With r2SCAN, we obtain for Si: silicon with 2 B added and 4 Si removed, in charge state −1, structure 4ae538 an E − E$_{start}$ of -0.43 eV.